Calculated properties

crystal	symmetry	method	volume [Å³/atom]
BaNi2Si	P63/mmc, #194	SevenNet-l3i5 (machine-learned potential)	20.1
HfZrIr6B	F-43m, #216	HSE	14.4